At the PBEsol, with independent particles level, Bi3La4Te [I4/mmm] (gap: HSE06, wavelength: 193, period: 100, width: 30, height: 150) shows a film n at 193 nm of 1.14 and an extinction coefficient k of the film at 193 nm of 2.31.

At the r²SCAN, with independent particles level, Ga3Pt8La3 [C2/m] (gap: HSE06, wavelength: 193, period: 40, width: 12, height: 150) shows a film n at 193 nm of 1.56 and an extinction coefficient k of the film at 193 nm of 1.82.

At the r²SCAN+U with the gap of HSE06, with independent particles level, CuFe2V3O12 [P-1] (gap: HSE06, wavelength: 193, period: 100, width: 30, height: 150) shows a film n at 193 nm of 2.06 and an extinction coefficient k of the film at 193 nm of 1.25.

At the PBEsol, with independent particles level, ScRu3Al2 [Cmmm] (gap: HSE06, wavelength: 193, period: 100, width: 30, height: 150) shows a film n at 193 nm of 1.66 and an extinction coefficient k of the film at 193 nm of 2.18.

At the r²SCAN, with independent particles level, NiVSi [Pnma] (gap: HSE06, wavelength: 193, period: 40, width: 12, height: 150) shows a film n at 193 nm of 1.89 and an extinction coefficient k of the film at 193 nm of 1.92.

At the PBEsol, with independent particles level, η-carbide-type Zn3Zr3O (gap: HSE06, wavelength: 193, period: 100, width: 30, height: 150) shows a film n at 193 nm of 1.07 and an extinction coefficient k of the film at 193 nm of 2.38.

At the r²SCAN+rVV10, with independent particles level, chalcopyrite ZnSiSb2 (gap: own, wavelength: 193, period: 100, width: 30, height: 150) shows a film n at 193 nm of 1.00 and an extinction coefficient k of the film at 193 nm of 2.39.

According to r²SCAN, with independent particles, Zr3ON [R-3] (gap: HSE06, wavelength: 193, period: 100, width: 30, height: 150) has a film n at 193 nm of 1.65 and an extinction coefficient k of the film at 193 nm of 1.71.

According to r²SCAN+rVV10 with the gap of HSE06, with independent particles, K4BeAs2 [R-3m] (gap: HSE06, wavelength: 193, period: 100, width: 30, height: 150) has a film n at 193 nm of 1.13 and an extinction coefficient k of the film at 193 nm of 1.49.

According to r²SCAN, with independent particles, Fe3ScSi2 [Pmmn] (gap: HSE06, wavelength: 193, period: 100, width: 30, height: 150) has a film n at 193 nm of 1.80 and an extinction coefficient k of the film at 193 nm of 1.97.

According to PBEsol, with independent particles, SnIn2Y [P4/mmm] (gap: HSE06, wavelength: 193, period: 100, width: 30, height: 150) has a film n at 193 nm of 0.56 and an extinction coefficient k of the film at 193 nm of 2.22.

At the r²SCAN, with independent particles level, MnBaS2 [Pnma] (gap: own, wavelength: 193, period: 100, width: 30, height: 150) shows a film n at 193 nm of 2.24 and an extinction coefficient k of the film at 193 nm of 1.37.

According to PBEsol, with independent particles, NiY3Ge2 [Pnma] (gap: HSE06, wavelength: 193, period: 100, width: 30, height: 150) has a film n at 193 nm of 1.45 and an extinction coefficient k of the film at 193 nm of 2.27.